Formula; Space group; Case; Functional; Remark; Loss of lattice thermal conductivity (LTC) at 300 K [%]; Extra thermal resistivity at T = 300 K [m K/kW]
3C-carborundum; No. 216; Co substituting for C, defect charge +2, 1 unpaired spin, Co shifted off its lattice site, akin to an interstitial-vacancy complex, no phonon scattering by electrons or holes, 1E20 defects/cc; HSE06 (partly with r2SCAN force constants) + T-matrix and Boltzmann transport; "the same calculation in r2SCAN missed its lab check on dopants that give free carriers; the defect's scattering is probably a little low; leaves out scattering by the defect's spin or reorientation; may not be converged in the phonon mesh; from a small supercell, whose images affect the defect strongly; rough, as a distortion around the defect is nearly unstable"; 74; 5.1